Computed values

r2SCAN predicts that Ar$_\text{i}$ migration in titanium disilicide (Fddd) (ground state Ar on a Si site with the Si atom pushed out, axes a < b < c) (remark: not checked against measurements; the small cell strains the interstitial, raising its energy; the small cell strains the saddle, raising its energy; an unconverged hop may be higher; a lower path may have been missed; by separate channels that join only at a higher energy) has a migration barrier for diffusion within the (010) plane (without zero-point energy) of 1.03 eV and a migration barrier for diffusion within the (010) plane (with zero-point energy) of 1.03 eV. r²SCAN on r²SCAN+rVV10 geometries predicts that a surface O atom (bonded to O and 3 La; 2.7 Å below the adsorbate-free surface's top heavy atom) beside reacted ClF3 (split into ClF2 (on La) and F (on La)) on hydroxyl-terminated hexagonal La$_{2}$O$_{3}$(0001) with a surface OH density of 10.0 nm⁻² (adsorbate coverage of 0.83 per nm²) (remark: one of several forms of this termination; the surface is metastable, as it has a lower form; other products may be lower) has a Bader charge of O (ground state) of -0.72 e.